We ran r²SCAN+rVV10 on In2TeSe (R3m) and found that its shear modulus is 14 GPa and its Young's modulus of elasticity is 35 GPa.
When the MoScSi(30-31) surface (P-62m) is calculated with r²SCAN, the surface energy per unit area is 2.1 J/m2.